crystal & space group & functional & remark & energy of formation [eV/atom] & measured \\
\hline
Zr$_6$ON & P312 & DFT (r2SCAN) & - & -1.3 & - \\
In$_6$MgCa$_2$ & P$\bar{3}$m1 & rev-vdW-DF2 & doubtful: it includes the strain energy of another functional's geometry & -0.3 & - \\
chalcopyrite CdSiAs2 & I-42d & DFT (PBEsol) & - & -0.1 & formation enthalpy = -74.5 kJ/mol \\
Ga$_4$Ag$_3$PdSrBa & I2$_1$2$_1$2$_1$ & DFT (PBEsol) & - & -0.4 & - \\
WPt3 & P63/mmc & OFR2 & doubtful: it includes the strain energy of another functional's geometry & -0.2 & - \\
ScAuGa & P63/mmc & DFT-LDA & doubtful: it includes the strain energy of another functional's geometry & -0.8 & - \\
TiRb$_2$BrCl$_5$ & I4mm & DFT (r2SCAN) & - & -2.1 & - \\
Ta2RuPt & I4/mmm & MACE-MPA-0 (machine-learned potential) & - & -0.5 & - \\
MoNb$_2$Se$_2$Te$_4$ & P3m1 & hybrid DFT (HSE06) & doubtful: it includes the strain energy of another functional's geometry & -0.5 & - \\
CaNiCN & P4/nmm & r²SCAN+rVV10 & - & -0.6 & - \\
Ti$_6$ZrHfGe$_4$ & Amm2 & DFT (r2SCAN) & - & -0.7 & - \\
Cu2IrBr6 & R-3 & r²SCAN+D3(BJ) & - & -0.6 & - \\